crystal & symmetry & case & theory & remark & result \\
\hline
TaV2Si3C6 & P3m1, no. 156 & - & DFT-PBEsol & - & density of electronic states g(E) within roughly 0.4 eV on either side of the Fermi level 0.328 states/eV per atom \\
SnSi7C4Ge4 & P3m1, no. 156 & (0001) plane strained biaxially by +0.8% & DFT-PBEsol & - & density of electronic states g(E) within roughly 0.4 eV on either side of the Fermi level 0.131 states/eV per atom; E_strained − E_unstrained 1.084 meV/atom; average in-plane normal stress (+ tensile, − compressive) 1.585 GPa \\
Hf2ZrNb3N6 & P3m1 & - & DFT (LDA) & - & density of electronic states g(E) within roughly 0.4 eV on either side of the Fermi level 0.378 states/eV per atom \\
CrGa4 & Im-3m, no. 229 & - & DFT-PBEsol & - & density of electronic states g(E) within roughly 0.4 eV on either side of the Fermi level 0.139 states/eV per atom \\
hexagonal Mg2Ni & - & -2% strain applied along the [0001] axis & PW91 & - & density of electronic states g(E) within roughly 0.4 eV on either side of the Fermi level 0.445 states/eV per atom \\
Ti7NiSi8 & Pm, no. 6 & - & rSCAN & - & density of electronic states g(E) within roughly 0.4 eV on either side of the Fermi level 0.550 states/eV per atom \\
WMoGeSi3 & Pm & +1% biaxial strain in the (001) plane & DFT-PBEsol & - & density of electronic states g(E) within roughly 0.4 eV on either side of the Fermi level 0.151 states/eV per atom; E_strained − E_unstrained 3.920 meV/atom; average in-plane normal stress (+ tensile, − compressive) 4.662 GPa \\
Ag2V3S6Te & P-62m, no. 189 & +2.4% strain applied along the [1-100] axis & DFT-PBEsol & - & density of electronic states g(E) within roughly 0.4 eV on either side of the Fermi level 0.444 states/eV per atom; E_strained − E_unstrained 4.161 meV/atom; longitudinal stress in uniaxial tension (+) or compression (−) 3.250 GPa \\
Ta2Co21B6 & Fm-3m & - & rVV10 & - & density of electronic states g(E) within roughly 0.4 eV on either side of the Fermi level 1.029 states/eV per atom; spin polarisation in the vicinity of the Fermi level -37.32 %; max. atomic spin moment ms 1.575 Bohr magnetons \\
NbWMo2S8 & Pmm2, no. 25 & under uniaxial strain of -3% in the [010] direction, other dimensions fixed & vdW-DF-C09 & - & density of electronic states g(E) within roughly 0.4 eV on either side of the Fermi level 0.239 states/eV per atom \\
NbW3S8 & Pmm2, no. 25 & +2.4% strain applied along the [001] axis & GFN1-xTB (tight binding) & - & density of electronic states g(E) within roughly 0.4 eV on either side of the Fermi level 0.310 states/eV per atom; E_strained − E_unstrained 4.878 meV/atom; longitudinal stress in uniaxial tension (+) or compression (−) 3.687 GPa \\
OsRh3B8 & Amm2, no. 38 & - & DFT-PBE & - & density of electronic states g(E) within roughly 0.4 eV on either side of the Fermi level 0.409 states/eV per atom \\
HfZr2NbO8 & R-3m, no. 166 & - & DFT-PBE & doubtful & density of electronic states g(E) within roughly 0.4 eV on either side of the Fermi level 0.318 states/eV per atom \\
Co3NiSi8 & I4/mmm, no. 139 & under uniaxial strain of +1.5% in the [110] direction, other dimensions fixed & DFT-PBE & - & density of electronic states g(E) within roughly 0.4 eV on either side of the Fermi level 0.285 states/eV per atom; E_strained − E_unstrained 2.560 meV/atom; longitudinal stress in uniaxial tension (+) or compression (−) 4.045 GPa \\
CuRh2N2Cl2 & R3m & - & DFT-PBEsol & - & density of electronic states g(E) within roughly 0.4 eV on either side of the Fermi level 0.435 states/eV per atom \\
HfTi2N3 & P21/m, no. 11 & - & DFT-PBEsol & - & density of electronic states g(E) within roughly 0.4 eV on either side of the Fermi level 0.397 states/eV per atom \\
Li2VSe2 & P-4m2, no. 115 & P-4m2 atomic arrangement with 67% mixed pairs & DFT-r2SCAN & - & density of electronic states g(E) within roughly 0.4 eV on either side of the Fermi level 0.297 states/eV per atom; spin polarisation in the vicinity of the Fermi level 97.87 %; max. atomic spin moment ms 2.574 Bohr magnetons \\
TiPt3SSe7 & Pm, no. 6 & at 4 GPa & DFT-PBE & doubtful & density of electronic states g(E) within roughly 0.4 eV on either side of the Fermi level 0.254 states/eV per atom \\
CsLuAg8Sb4 & C2/m, no. 12 & - & DFT-PBE & - & density of electronic states g(E) within roughly 0.4 eV on either side of the Fermi level 0.243 states/eV per atom \\
RuIr3O8 & C2/m, no. 12 & strained +1.5% in shear between [001] and [100] & DFT-r2SCAN & - & density of electronic states g(E) within roughly 0.4 eV on either side of the Fermi level 0.458 states/eV per atom; E_strained − E_unstrained 1.651 meV/atom; shearing stress (τ) 3.367 GPa \\
LuBa2Cu3O6 & P4/mmm, no. 123 & - & DFT-r2SCAN & - & density of electronic states g(E) within roughly 0.4 eV on either side of the Fermi level 0.359 states/eV per atom \\
CaLaAuSi3 & Amm2, no. 38 & (001) plane strained biaxially by -1.5% & DFT-PBE & doubtful & density of electronic states g(E) within roughly 0.4 eV on either side of the Fermi level 0.417 states/eV per atom \\
Zr4Co2In5 & P2/m, no. 10 & biaxially strained by +3% in the (001) plane, cell otherwise fixed & DFT-PBE & - & density of electronic states g(E) within roughly 0.4 eV on either side of the Fermi level 0.576 states/eV per atom; E_strained − E_unstrained 22.34 meV/atom; average in-plane normal stress (+ tensile, − compressive) 5.171 GPa \\
YFeNi4Se8 & F-43m, no. 216 & at 4.5 GPa & DFT-PBEsol & - & density of electronic states g(E) within roughly 0.4 eV on either side of the Fermi level 0.707 states/eV per atom; spin polarisation in the vicinity of the Fermi level -17.35 %; max. atomic spin moment ms 2.656 Bohr magnetons \\